First-principles data

We ran HSE06 + spin-orbit coupling on C40 chromium disilicide (space group No. 180) and found that its undoped Seebeck coefficient (900 K) is 187 μV/K.